DFT results

Within HSE06, interstitial H in Ca4NiO6 in R-3c is found to have a (0/+) defect level above the top of the valence band of 1.24 eV and a (0/+) defect level below the bottom of the conduction band of 1.80 eV.